Calculated properties

According to DFT (r2SCAN), Ba2Sr3BiCuTi5O18 (P3) has a mass per unit volume of 6.00 g/cm3 and a crystal binding energy relative to isolated atoms of 6.00 eV atom⁻¹.
According to r2SCAN+rVV10, GaNi₄GeSi₂ (Pm) has a formation energy from the elements of -0.41 eV atom⁻¹.
According to B3LYP, RuSn₁₆Ca₁₅O₄₈ (R3) has a mass per unit volume of 5.11 g/cm3.
At the r2SCAN+rVV10 level, SrCa₃O₆ (P4/nmm) shows a formation energy from the elements of -2.58 eV atom⁻¹.
According to hybrid DFT (HSE06), aluminum monoxycarbide (Pna2₁) has a computed band gap of 3.93 eV.
According to hybrid DFT (HSE06), Be₉Se₉O₃₇ (P1) has a computed band gap of 4.93 eV.
According to r2SCAN+U, Sn₇TiPaCr₈As₇O₄₈ (C2) has an incompressibility of 221 GPa.
According to an optimally tuned hybrid (PBE-based, with a spin-orbit correction), half-Heusler RuNbSb has a computed lowest direct band gap minus fundamental band gap from the optimally tuned hybrid of 1.04 eV.
According to DFT (r2SCAN), the (111) surface of KAl3O5 (P212121) has a surface energy σ of 1.25 J m⁻².
At the r2SCAN+U level, Mo₂K₃O₈ (C2/c) shows a mass per unit volume of 3.13 g/cm3 and an energy relative to the most stable decomposition products of 79 meV atom⁻¹.
At the r2SCAN+rVV10 level, ScK₃Te₃ (C2/m) shows an average surface energy γ_avg of the Wulff particle of 0.26 J m⁻², an area fraction of the dominant facet family in the Wulff shape of 39 %, a flatness of the minimum-surface-energy crystal shape of 1.36, an elongation of the Wulff polyhedron of 1.16, a degree of sphericity of the equilibrium crystal habit of 0.89 and a 5 nm particle formation energy of -1.237 eV atom⁻¹.
According to hybrid DFT (HSE06), Al₃PSe₃ (Cmc2₁) has a computed band gap of 2.60 eV.
According to r2SCAN+rVV10, orthorhombic calcium hafnate has a formation energy from the elements of -3.71 eV atom⁻¹. Measurements on CaHfO3 (Pnma) find a formation enthalpy of -433 kcal/mol (298 K).
According to DFT (r2SCAN), a TaTi₃N₂(112) slab (Cmcm) has a work function φ of 3.22 eV.
According to hybrid DFT (HSE06), Zn4PS2Br (I-42m) has a computed band gap of 2.66 eV.
At the DFT (r2SCAN) level, Ti₆Sc₂Co₂Sr₁₅O₃₅ (P-1) shows a computed band gap of 0.40 eV.
At the DFT (r2SCAN) level, Ag₂Ba₂O₅ (Pbam) shows a volume of 15.5 Å3/atom.
At the DFT (PBEsol) level, BiGa₃CdNi₄ (P4/nmm) shows a mass per unit volume of 9.67 g/cm3, an energy relative to the most stable decomposition products of 75 meV atom⁻¹ and a density of states at the Fermi level of 0.42 per eV per atom.
According to r2SCAN+rVV10, B₅C₆N₅ (Cm) has a formation energy from the elements of -0.85 eV atom⁻¹.
At the DFT (r2SCAN) level, PbLi₂SiO₄ (I-42m) shows a formation energy from the elements of -2.33 eV atom⁻¹.
At the an estimate of Ce³⁺'s light (r2SCAN+U ΔSCF and a learned potential's force constants, scaled to measurement) level, GdCN₂F (Pnma) (remark: in a strongly distorted host) shows an estimated Ce³⁺ 5d–4f photoluminescence (PL) energy of 3.24 eV.
At the derived from HSE06, and from the study of self-trapping (r2SCAN, with the carrier's self-interaction removed), with any spin-orbit correction level, Sn₄HfMg₄GeF₃₀ (P1) shows a computed band gap (including any spin-orbit correction) minus the self-trapped hole level depth of 1.50 eV.
At the r2SCAN+rVV10 level, niobium tetrachloride (C2/m) shows a mass per unit volume of 3.21 g/cm3, an energy relative to the most stable decomposition products of -16 meV atom⁻¹ and a crystal binding energy relative to isolated atoms of 4.02 eV atom⁻¹. Measurements on it find a density of 3.2 g/cm³ (monoclinic, 298 K).
At the DFT (r2SCAN) level, CuRhAs (P4/nmm) shows a mass per unit volume of 9.57 g/cm3, a crystal binding energy relative to isolated atoms of 4.24 eV atom⁻¹ and a density of states at the Fermi level of 0.476 per eV per atom.
According to r2SCAN+rVV10, Ga₄Pt₃Cs (P4/mmm) has a volume of 22.3 Å3/atom.
According to DFT (r2SCAN), Mo₃Ca₂As₃ (P-6m2) has a volume of 21.0 Å3/atom.
At the r2SCAN+rVV10 level, a V₅Ag₈Na₂Rb₃Cs₂O₂₀(100) slab (C2) (against: CdTe) shows a semilocal ionisation potential IP = E_vac − E_V of 5.40 eV and an electron affinity (semilocal DFT) of 3.40 eV.
At the r2SCAN+rVV10 level, BaBeSi2S6 (I4/mcm) shows a volume of 24.4 Å3/atom.
According to r2SCAN+rVV10, the (001) surface of IrOsSbTeS2 (P21) has an E_vac − E_VBM of 5.01 eV.
According to r2SCAN+rVV10, Au₃Pd₂Ba₈ (C2/m) has a shear elastic modulus of 8 GPa and an E of 21 GPa.
At the r2SCAN+rVV10 level, LiTlBa2Mg4W2O8(PO4)4 (R3) shows a formation energy from the elements of -2.67 eV atom⁻¹.
According to DFT (r2SCAN), a MoZr₅N₆(10-1) slab (C2/m) has a r²SCAN adsorption energy E_ads of molecularly adsorbed H₂O of -0.84 eV.